{"formula": "lithium scandium niobium oxide (LiSc2NbO6)", "sg": "R3", "case": "Ti replacing Nb, 1 out of 4", "xc": "r2SCAN+D3(BJ)-ATM", "M_tot per cell [μB]": 1}
{"formula": "yttrium scandium gallium nitride (Y2Sc2GaN5)", "sg": "R3m", "case": "Mn replacing Sc (site 2 of 2), 1 out of 6", "xc": "PBEsol", "M_tot per cell [μB]": 2, "largest single-site spin moment (m_max) [μB]": 2.260}
{"formula": "rubidium lithium chromium oxide (RbLiCrO4)", "sg": "P6_3", "case": "N replacing O (5-fold site), 1 out of 24", "xc": "r²SCAN", "M_tot per cell [μB]": 1, "largest single-site spin moment (m_max) [μB]": 0.592}
{"formula": "Mg2InCr3S8", "sg": "R-3m", "case": "Cl substituting for S (next to 3 Cr and 1 Mg), 1 in 16", "xc": "LDA", "remark": "not the ground state", "M_tot per cell [μB]": 18.97, "largest single-site spin moment (m_max) [μB]": 3.463}
{"formula": "wurtzite MgTe", "sg": "P6_3mc", "case": "P replacing Mg, 1 out of 24", "xc": "r2SCAN+D3(BJ)", "M_tot per cell [μB]": 1, "largest single-site spin moment (m_max) [μB]": 0.494}
{"formula": "wolframite-type MgMoO4", "sg": "P2/c", "case": "P replacing Mg, 1 out of 4", "xc": "r²SCAN", "M_tot per cell [μB]": 3, "largest single-site spin moment (m_max) [μB]": 1.097}
{"formula": "niobium nickel selenide (NbNi3Se4)", "sg": "P-43m", "case": "Pt replacing Ni, 1 out of 12", "xc": "r²SCAN", "remark": "doubtful: the moment doesn't fit the electron count, so bands are partly filled on this k-mesh", "M_tot per cell [μB]": 11.64, "largest single-site spin moment (m_max) [μB]": 0.821}
{"formula": "brannerite (O6Ti2U)", "case": "Sc replacing Ti, 1 out of 8", "xc": "HSE06", "M_tot per cell [μB]": 7, "largest single-site spin moment (m_max) [μB]": 1.621}
{"formula": "double perovskite NbO6ScSr2", "sg": "P2_1/c", "case": "Cl replacing O (site 2 of 3), 1 out of 24", "xc": "r²SCAN", "remark": "doubtful", "M_tot per cell [μB]": 0.145, "largest single-site spin moment (m_max) [μB]": 0.020}
{"formula": "titanium sulfide (TiS2)", "sg": "I4/m", "case": "neutral S monovacancy (site 1 of 2), supercell size: 36 atoms", "xc": "LDA", "remark": "doubtful: the moment doesn't fit the electron count, so bands are partly filled on this k-mesh", "M_tot per cell [μB]": 0.821, "largest single-site spin moment (m_max) [μB]": 0.397}
{"formula": "uranium nickel oxide (UNiO4)", "sg": "Imma", "case": "neutral Ni monovacancy, supercell size: 24 atoms", "xc": "TM", "M_tot per cell [μB]": 4, "largest single-site spin moment (m_max) [μB]": 1.205}
{"formula": "barium titanium oxide (BaTiO3)", "sg": "C222_1", "case": "Gd replacing Ba (site 1 of 2), 1 out of 6", "xc": "PBEsol", "remark": "doubtful", "M_tot per cell [μB]": 6.696, "largest single-site spin moment (m_max) [μB]": 6.827}
{"formula": "MnGa intermetallic", "sg": "R-3m", "case": "Si replacing Ga (site 1 of 3), 1 out of 13", "xc": "AM05", "remark": "doubtful", "M_tot per cell [μB]": 30.11}
{"formula": "In6GaPAs6", "sg": "P1", "case": "neutral In vacancy (site 4 of 6), 42-atom cell", "xc": "r²SCAN", "remark": "doubtful: the moment doesn't fit the electron count, so bands are partly filled on this k-mesh", "M_tot per cell [μB]": 1.33, "largest single-site spin moment (m_max) [μB]": 0.505}
{"formula": "AlH6IO4", "sg": "C2/c", "case": "Sn replacing Al, 1 out of 4", "xc": "mTASK", "M_tot per cell [μB]": 1, "largest single-site spin moment (m_max) [μB]": 0.504}
{"formula": "FeO8RbS2", "sg": "P-3", "case": "neutral S self-interstitial, supercell size: 36 atoms", "xc": "r2SCAN+rVV10", "remark": "not the ground state", "M_tot per cell [μB]": 15, "largest single-site spin moment (m_max) [μB]": 4.095}
{"formula": "GeO4Sn", "sg": "Cmmm", "case": "Al replacing Sn, 25% Al substitution", "xc": "HSE06", "remark": "doubtful", "M_tot per cell [μB]": 1}
{"formula": "Mo4S5Te3", "sg": "Pm", "case": "Bi replacing Te (site 1 of 3), 1 out of 6", "xc": "r2SCAN+D3(BJ)", "remark": "doubtful: the moment doesn't fit the electron count, so bands are partly filled on this k-mesh", "M_tot per cell [μB]": 0.875, "largest single-site spin moment (m_max) [μB]": 0.240}
{"formula": "Al4Ga2N3P3", "sg": "Cm", "case": "neutral Al monovacancy (site 4 of 4), supercell size: 48 atoms", "xc": "PBEsol", "remark": "doubtful", "M_tot per cell [μB]": 0.292, "largest single-site spin moment (m_max) [μB]": 0.026}
{"formula": "magnesium silicide (Mg2Si)", "sg": "Fm-3m", "case": "Nb replacing Mg, 3.85% Nb substitution", "xc": "r²SCAN", "remark": "doubtful: the moment doesn't fit the electron count, so bands are partly filled on this k-mesh", "M_tot per cell [μB]": 2.253, "largest single-site spin moment (m_max) [μB]": 1.109}
{"formula": "IrO8S2", "sg": "C2/m", "case": "Cl replacing O (site 1 of 3), 1 out of 24", "xc": "r2SCAN+D3(BJ)", "M_tot per cell [μB]": 2, "largest single-site spin moment (m_max) [μB]": 0.470}
{"formula": "TiMnRhSn", "sg": "F-43m", "case": "neutral Sn vacancy, 32-atom cell", "xc": "PBEsol", "remark": "doubtful: the moment doesn't fit the electron count, so bands are partly filled on this k-mesh", "M_tot per cell [μB]": 3.778, "largest single-site spin moment (m_max) [μB]": 1.285}
{"formula": "O4SiZn2-II", "case": "Cu replacing Si, 1 out of 4", "xc": "r²SCAN", "M_tot per cell [μB]": 3, "largest single-site spin moment (m_max) [μB]": 1.025}
{"formula": "yttrium scandium indium nitride (Y2Sc3InN6)", "sg": "Pm", "case": "neutral Y monovacancy (site 1 of 2), supercell size: 24 atoms", "xc": "LDA", "remark": "doubtful: the moment doesn't fit the electron count, so bands are partly filled on this k-mesh", "M_tot per cell [μB]": 0.582, "largest single-site spin moment (m_max) [μB]": 0.145}